DFT results

La3Pt9AlB2 in P-3m1, substitutional Sr on the La site (6-fold site), 1 in 6; HSE12; average DOS within approximately ±0.4 eV of the Fermi level: 0.133 states/eV per atom
TaNb4TiC3 in Cm, neutral Nb vacancy defect (site 2 of 4), 36-atom cell; DFT-r2SCAN; average DOS within approximately ±0.4 eV of the Fermi level: 0.464 states/eV per atom
(110)-oriented Hf5Zn surface in P4/mmm, 6.7 Å film; HSE03 (remark: doubtful: it includes the strain energy of another functional's geometry); specific surface energy: 1.8 J m⁻²
Mg2Mo3O8 in P63mc, Te substituting for Mg (4-fold site), 1 in 4; AM05 (remark: doubtful: it includes the strain energy of another functional's geometry); substitutional energy: 7.7 eV
Ni2InBi3 in P4_2/mcm; r²SCAN+rVV10; mean atomic volume: 23 Å³/atom
(100)-oriented SrRuSi3 surface in I4mm, 8.4 Å film; HSEsol (remark: doubtful: it includes the strain energy of another functional's geometry); specific surface energy: 1.2 J m⁻²
Rh4Ni in I4/mmm, neutral Ni vacancy defect, 25-atom cell, Rh-rich; DFT-PBEsol; defect formation energy: 1.8 eV
IrNiCu4 in P4/mmm; DFT-PBEsol; mean atomic volume: 12 Å³/atom